Simulation summary

Al₂Ti₆C (space group Fm3̄m) by DFT-r2SCAN -> titanium 3d density of states at the Fermi energy per eV per titanium atom 1.47, aluminum 3p density of states at the Fermi energy per eV per aluminum atom 0.30, carbon 2p density of states at the Fermi energy per eV per carbon atom 0.26
Mo₂VSi (space group P4₂/mmc) by DFT-r2SCAN -> vanadium 3d density of states at the Fermi energy per eV per vanadium atom 0.85, molybdenum 4d density of states at the Fermi energy per eV per molybdenum atom 0.44, silicon 3p density of states at the Fermi energy per eV per silicon atom 0.11
GaAu₆Ag (space group P4/mmm) by DFT-r2SCAN -> silver 4d density of states at the Fermi energy per eV per silver atom 0.036, gold 5d density of states at the Fermi energy per eV per gold atom 0.12, gallium 4s density of states at the Fermi energy per eV per gallium atom 0.17, gallium 4p density of states at the Fermi energy per eV per gallium atom 0.49
ZrHfGe₂Sb₂ (space group P4mm) by DFT-r2SCAN -> hafnium 5d density of states at the Fermi energy per eV per hafnium atom 0.48, zirconium 4d density of states at the Fermi energy per eV per zirconium atom 0.54, germanium 4s density of states at the Fermi energy per eV per germanium atom 0.018, germanium 4p density of states at the Fermi energy per eV per germanium atom 0.15, antimony 5s density of states at the Fermi energy per eV per antimony atom 0.012, antimony 5p density of states at the Fermi energy per eV per antimony atom 0.23